GeSiC2 (space group R3m) by GLLB-SC → calculated minimum direct energy gap 3.756 eV
HfPtSe4 (space group P2/m), -0.5% isotropic strain within the (100) plane by mBJ → calculated minimum direct energy gap 0.988 eV